Calculated properties

According to HSE06, Ba2PoTe (P4/mmm) has a calculated band gap of 2.2 eV.

According to SCAN, MgSnO3 (R3c) has a calculated band gap of 3.1 eV. In experiments on MgSnO3 (phase not stated), the optical gap is 3.38 eV (film, direct allowed, spray-deposited from 1:1 Mg:Sn solution, annealed at 500 C, Tauc plot).

At the r2SCAN+D3(BJ) level, Sr3Si5 (P-62m) shows a calculated band gap of 0.0 eV.

According to evGW0@r2SCAN, InAlSb2 (P3m1) (-1.5% biaxial strain in the (0001) plane) has a calculated band gap of 1.2 eV.

According to HISS+SOC, CaB2Se4 (Cccm) has a calculated band gap of 2.7 eV.

According to M11, In2BP3 (I-4m2) (-1.5% biaxial strain in the (001) plane) has a calculated band gap of 5.4 eV.

At the PBEsol level, Al2PAs (P-4m2) shows a calculated band gap of 1.1 eV.

At the GFN1-xTB (tight binding) level, 3R-WS₂ (R3m, No. 160) (at 1.5 GPa) shows a calculated band gap of 1.7 eV. Experiment gives WS2 (3R, R3m) at ambient pressure an optical gap of 2.07 eV.

According to BEEF-vdW, Ga₂AlPAs₂ (I4̄m2, No. 119) (+1.6% biaxial strain in the (001) plane, other dimensions held) has a calculated band gap of 0.8 eV.

At the HSE06 level, SrGa₂B₂N (I4/mmm, No. 139) (at 5 GPa) shows a calculated band gap of 0.0 eV.

According to HSE06, CsKAuBi (Ama2, No. 40) has a calculated band gap of 1.4 eV.

According to HSE06, delafossite AgInO₂ (R3̄m, No. 166) (-1% uniaxial strain along [11-20]) has a calculated band gap of 1.7 eV. When unstrained AgInO2 (α, delafossite, R-3m) is measured, the band gap is 1.92 eV.